an extra Ag atom in amorphous Zr2Al2O7, charge 0, mean over cells
functional: r²SCAN+rVV10 on r²SCAN geometries
remark: not checked against measurements; a learned potential made the glass; charge or spin leaves the guest in some cells
overall barrier to travel 10 Å from the most stable position: 2.46 eV

added Ni atom in a-ZrO2, charge: +2, configurational average over supercells
functional: r²SCAN+rVV10 on r²SCAN geometries
remark: not checked against measurements; a learned potential made the glass; a lower path may be missing; an electronic state is unsure
overall barrier to travel 10 Å from the most stable position: 3.09 eV

added Co atom in a-Hf2Si2O5N2, charge: +2, configurational average over supercells
functional: r²SCAN+rVV10 on r²SCAN geometries
remark: not checked against measurements; a learned potential made the glass
overall barrier to travel 10 Å from the most stable position: 2.35 eV

added Ni atom in a-MgAl2O4, charge: +1, configurational average over supercells
functional: r²SCAN+rVV10 on r²SCAN geometries
remark: not checked against measurements; a learned potential made the glass
overall barrier to travel 10 Å from the most stable position: 1.77 eV

an extra Al atom in amorphous La2Hf2O7, charge +1, mean over cells
functional: DD-PBE0 on r²SCAN geometries
remark: not checked against measurements; a learned potential made the glass; charge or spin leaves the guest in some cells; a lower path may be missing
overall barrier to travel 10 Å from the most stable position: 2.53 eV

extra tungsten atom in porous organosilicate glass (SiCOH) with a 2:3 methyl-to-Si ratio, charge: 0, configurational average over supercells
functional: HSE06 on r²SCAN geometries
remark: not checked against measurements; the glass is a bond-switching model; a saddle is unconfirmed; a lower path may be missing; charge or spin leaves the guest in some cells; an electronic state is unsure
overall barrier to travel 10 Å from the most stable position: 4.98 eV